First-principles data

At the HSE06 level, the Cu_{La} defect in hexagonal lanthana (P-3m1) (charge +1, spin 1/2, about C1 symmetry, nucleus: La with 7 O at 2.26 to 2.80 Å, 2.75 Å from the atom with the most spin) (remark: a lower, rearranged state exists; the isotropic part lacks core polarization) shows an isotropic ¹³⁹La hyperfine coupling a of -13.3 MHz and an axial ¹³⁹La hyperfine coupling b (A∥ = a + 2b) of -1.50 MHz.